DFT results

At the SCAN level, CoAg [Fdd2] shows an electronic DOS in a window of about ±0.4 eV centered on the Fermi energy of 0.450 states/eV per atom, a spin polarisation near the Fermi level of -35.96 % and a maximum local spin moment of 1.974 μB.
At the SCAN level, LuVIn [Fmm2] shows an electronic DOS in a window of about ±0.4 eV centered on the Fermi energy of 0.519 states/eV per atom and a maximum local spin moment of 2.585 μB.
According to DFT (PBE), RuCo2PdSi8 [Pmmm] has an electronic DOS in a window of about ±0.4 eV centered on the Fermi energy of 0.323 states/eV per atom.
According to DFT (LDA), TaNb3O8 [P2/m] has an electronic DOS in a window of about ±0.4 eV centered on the Fermi energy of 0.441 states/eV per atom.
At the DFT (r2SCAN) level, TiTa2Nb5C4 [P3m1] shows an electronic DOS in a window of about ±0.4 eV centered on the Fermi energy of 0.434 states/eV per atom.
At the PBE+D3(BJ) level, AgCu4As3S4 [Pm] (at 2 GPa) shows an electronic DOS in a window of about ±0.4 eV centered on the Fermi energy of 0.310 states/eV per atom.
At the DFT (PBEsol) level, TaNbAl6 [C2/m] shows an electronic DOS in a window of about ±0.4 eV centered on the Fermi energy of 0.166 states/eV per atom.
According to DFT (r2SCAN), Ta3NbC4 [Fmmm] has an electronic DOS in a window of about ±0.4 eV centered on the Fermi energy of 0.304 states/eV per atom.